formula & theory & remark & φ$_{Bn}$ [eV] & φ$_{Bp}$ [eV] \\
\hline
film of TiC on GaP(110) & r2SCAN with HSE06 band edges & this method failed a lab check: a barrier's change between two contacts on one III–V crystal; this method failed a lab check: a barrier's change between two nitrides or other such compounds on Si or Ge & 0.918 & 1.32 \\
film of Zr$_{2}$Si(001) on AgGaTe$_{2}$(101) & r2SCAN+rVV10 with HSE06 band edges & this method failed a lab check: a barrier's change between two metals on one substrate & 0.788 & 0.270 \\
film of Sr on InAlP$_{2}$(001) & r2SCAN with HSE06 band edges & this method failed a lab check: a barrier's change between two contacts on one III–V crystal; this method failed a lab check: a barrier's change between two nitrides or other such compounds on Si or Ge & 0.763 & 1.47 \\
film of CoSi$_{2}$ on CdSe(000$\bar{1}$) & r2SCAN with HSE06 band edges & this method failed a lab check: a barrier's change between two contacts on one III–V crystal; this method failed a lab check: a barrier's change between two nitrides or other such compounds on Si or Ge & -0.167 & 1.58 \\
Im-3m Mo(110) on Ibam SiS2(010) & r2SCAN+rVV10 with HSE06 band edges & this method failed a lab check: a barrier's change between two metals on one substrate & 1.50 & 2.37 \\
film of HfSiS(001) on rhombohedral Al$_{2}$O$_{3}$(0001), coincidence cell 2 & r2SCAN+rVV10 with HSE06 band edges & this method failed a lab check: a barrier's change between two metals on one substrate & 5.65 & 2.54 \\
film of Ta$_{3}$Al$_{2}$C(110) on LiI(110) & r2SCAN+rVV10 with HSE06 band edges & this method failed a lab check: a barrier's change between two metals on one substrate & 2.73 & 2.24 \\
film of TiH$_{2}$(101) on MgS(100) & r2SCAN+rVV10 with HSE06 band edges & this method failed a lab check: a barrier's change between two metals on one substrate & 1.34 & 2.49 \\
film of Ta$_{2}$Se$_{3}$(10$\bar{1}$) on K$_{2}$Te(110) & r2SCAN+rVV10 with HSE06 band edges & this method failed a lab check: a barrier's change between two metals on one substrate & 1.91 & 0.874 \\
film of Ag(100) on cubic CuI(110) & r2SCAN+rVV10 with HSE06 band edges & this method failed a lab check: a barrier's change between two metals on one substrate & 1.59 & 0.967 \\
Im-3m W(110) on F-43m CuI(100) & r2SCAN+rVV10 with HSE06 band edges & this method failed a lab check: a barrier's change between two metals on one substrate & 1.98 & 0.573 \\
film of W$_{5}$Si$_{3}$(101) on CuBS$_{2}$(101) & r2SCAN+rVV10 with HSE06 band edges & this method failed a lab check: a barrier's change between two metals on one substrate & 1.70 & 1.04 \\